Formula & Functional & Remark & Result \\
\hline
CdO(100) covered by PtSn$_2$(111) & r2SCAN+rVV10 & this method failed a lab check: work of separation & work of separation 0.930 J/m² \\
GaP(110) covered by K(110) & r2SCAN+rVV10 & this method failed a lab check: work of separation & work of separation 0.774 J/m² \\
BaGeO$_3$(001) covered by ZrTe$_2$(0001) & r2SCAN+rVV10 & this method failed a lab check: work of separation & work of separation 0.306 J/m² \\
cubic TaN(100) covered by Bi$_2$Ir$_2$O$_7$(100) & r2SCAN+rVV10 & - & work of separation 3.36 J/m²; shortest distance across 1.78 Å; contact potential 1.86 eV \\
Sb$_2$Te$_3$(0001) covered by GeSe(001) & r2SCAN+rVV10 & - & work of separation 0.256 J/m²; shortest distance across 3.22 Å; interface dipole 0.0732 eV \\
P4/mmm TaRu(111) on P63/mmc Sr(10-11) & r2SCAN+rVV10 & - & work of separation 2.93 J/m²; shortest distance across 3.16 Å; contact potential 1.98 eV \\
Lu$_2$Si$_2$O$_7$(110) covered by Hf$_3$AlN(021) & r2SCAN+rVV10 & this method failed a lab check: work of separation & work of separation 1.61 J/m² \\
trigonal Pr$_2$O$_3$(0001) covered by BAs(111)B & r2SCAN+rVV10 & - & work of separation 1.28 J/m²; shortest distance across 1.35 Å; interface dipole 1.56 eV \\